First-principles data

Within vdW-DF-C09, a (110)-oriented RuCuAl2 surface (space group No. 225) (10.5 Å slab) (remark: doubtful: it includes the strain energy of another functional's geometry) is found to have an E_surf of 1.9 J m⁻². A neutral Y vacancy (V_{Y}) (site 2 of 3) in Mg4Y5Ag (space group No. 123) (calculated in a cell of 40 atoms) was studied in HSE06, where its density of states within about 0.4 eV of the Fermi energy equals 0.790 states/eV per atom.